Within PET-OMat-S (machine-learned potential), Al2 S4 Sr1 (space group Cccm) is found to have a volume of 24.1 Å³ per atom.